We ran r2SCAN+U shifted to the HSE06 gap on BaVO(H2PO4)(PO4)·H2O (P2_1/c) and found that its static refractive index n(0) is 1.69, its high-frequency dielectric constant ε_∞ is 2.85, its 589 nm refractive index is 1.71, its birefringence Δn at long wavelengths is 0.115, its birefringence at 589 nm is 0.123 and its Abbe's number is 53.
We ran r2SCAN shifted to the HSE06 gap on MnV2Se2S2 (C2/m) and found that its static refractive index n(0) is 3.34, its high-frequency dielectric constant ε_∞ is 11.1, its 589 nm refractive index is 3.81, its birefringence Δn at long wavelengths is 0.467, its birefringence at 589 nm is 0.404 and its E_onset (direct absorption, α = 1/μm) is 1.49 eV.
When TlCuHfSe3 (Cmcm) is calculated with r2SCAN shifted to the HSE06 gap, the static refractive index n(0) is 3.10, the high-frequency dielectric constant ε_∞ is 9.64, the 589 nm refractive index is 3.51, the birefringence Δn at long wavelengths is 0.276, the birefringence at 589 nm is 0.576 and the E_onset (direct absorption, α = 1/μm) is 1.36 eV.
We ran r2SCAN shifted to the HSE06 gap on Ba3Al(BO3)3 (R-3) and found that its static refractive index n(0) is 1.76, its high-frequency dielectric constant ε_∞ is 3.10, its 589 nm refractive index is 1.78, its birefringence Δn at long wavelengths is 0.010, its birefringence at 589 nm is 0.011 and its Abbe's number is 61.
When BaCaAuBi (F-43m) is calculated with r2SCAN shifted to the HSE06 gap + spin-orbit coupling, the static refractive index n(0) is 5.23, the high-frequency dielectric constant ε_∞ is 27.3, the 589 nm refractive index is 3.09, the E_onset (direct absorption, α = 1/μm) is 0.65 eV, the computed energy difference ΔE (absorption onset minus band gap) is 0.18 eV and the E_onset (direct absorption, α = 10/μm) is 0.80 eV.
When Ga2HfCl4F2 (C2/m) is calculated with r2SCAN+rVV10 shifted to the HSE06 gap, the static refractive index n(0) is 1.95, the high-frequency dielectric constant ε_∞ is 3.80, the 589 nm refractive index is 2.01, the birefringence Δn at long wavelengths is 0.263, the birefringence at 589 nm is 0.310 and the Abbe's number is 21.
We ran r2SCAN+U shifted to the HSE06 gap on NaNiInCl6 (P-31c) and found that its static refractive index n(0) is 1.77, its high-frequency dielectric constant ε_∞ is 3.13, its 589 nm refractive index is 1.80, its birefringence Δn at long wavelengths is 0.031, its birefringence at 589 nm is 0.035 and its Abbe's number is 37.
We ran r2SCAN shifted to the HSE06 gap on Bi3NbO7 (C222_1) and found that its static refractive index n(0) is 2.44, its high-frequency dielectric constant ε_∞ is 5.93, its 589 nm refractive index is 2.56, its birefringence Δn at long wavelengths is 0.043, its birefringence at 589 nm is 0.041 and its Abbe's number is 15.